| Crystal | System | Method | Remark | Result |
|---|---|---|---|---|
| Q³ α-cristobalite SiO2(101) surface (4.9 SiOH nm⁻²) | band of the antisymmetric Si-H stretch of SiH2 bonded to I and O (one mode per cell) at the reacting site after the step O-H* + SiH2I2 → O-SiH2I* + HI, A_cell = 1.6 nm² | r2SCAN+rVV10 | not checked against measurements; the product may have lower forms | I_IR per cell (E ⊥ surface) 11 km/mol |
| amorphous InGaZnO4 quenched at 270 K/ps | Ga atom (bonded to 4 O; 3.28 Å from the defect) at interstitial H (charge -1; as a hydroxyl; nearest metals Ga at 2.4 Å, In at 2.6 Å, In at 2.6 Å, Zn at 3.0 Å and Ga at 3.2 Å) | HSE06 on r2SCAN geometries | such values missed their lab check; a learned potential made the glass; it may ionize in a larger cell; metals trap two of the electrons, and in HSE06 such forms are almost never as stable as charge +1; includes a lasting rearrangement of the glass | quadrupole interaction constant C_Q of the ⁷¹Ga nucleus 29.6 MHz |
| clean monoclinic HfO2(001) surface | Br atom (bonded to Hf of the surface; accepting an H bond from O) of reacted HBr (split into Br (on Hf) and H (on O)), areal coverage of 0.95 per square nanometer | r2SCAN+rVV10 | the surface is metastable, as it has a lower form; other products may be lower | interatomic distance of the Br-Hf bond (adsorbate to substrate) 2.57 Å; H···A distance as acceptor A in O–H···A 2.49 Å; z − z(top heavy atom of the adsorbate-free surface) 1.1 Å |
| dimerized Si(100)-(2×1) with one terminal Si-Cl bond per dimer atom | etch step Cl2(g) → Cl (on the site's neighbour Si) + Cl (on the site's own Si), with the surface's Si-Si parted (the first reaction of Cl2 near the Si-O back bond of (*O)(*Si)(*SiCl)SiCl; O inserted in one of its back bonds), 1.18 nm² slab model | RPBE//r2SCAN+rVV10 | not checked against measurements | E_ads of the reactant (negative if bound) 0.12 eV; energy of the product state with respect to the non-interacting reactants -0.78 eV |
| isolated Ru adatom on 1 ML pseudomorphic Au/Ru(0001) | - | RPBE | not checked against measurements; the added element's arrangement is assumed | minimum activation energy for surface diffusion by hopping 0.220 eV |